GeSi5 (space group I-4m2, tetragonal), (001) biaxial strain, ε = -2.25%
functional: SevenNet-0 (machine-learned potential)
volume: 20.4 Å³/atom

Mg2SSe (space group P3m1)
functional: MACE-MPA-0 (machine-learned potential)
energy of formation: -1.33 eV/atom

ordered Sr0.5Ca0.5RuO3 (space group I-42m, tetragonal)
functional: GGA-PBEsol
density of states within about 0.2 eV of the Fermi level: 0.591 states/eV per atom
spin polarisation near the Fermi level: -20.13 %

copper manganese tin selenide (Cu2MnSnSe4) (space group I-42m, tetragonal), constrained to the Cu2MnSnS4 lattice
functional: GGA-PBE
net moment: 0.57 μB/atom